DFT-LDA gives a neutral Al-on-Co antisite in Zr3Co2PdAl3 (space group P31m) (27-atom cell, from the pure elements) (remark: doubtful: it includes the strain energy of another functional's geometry) a formation energy of 0.1 eV.